Computed values

Formula  Case  Theory  Shortest C–Rh bond length between adsorbate and surface [Å]  Maximum C-C bond length within the adsorbate [Å]
EtCpH(ads) on Rh(111)  EtCpH: 1-ethylcyclopentadiene  rev-vdW-DF2  2.11  1.53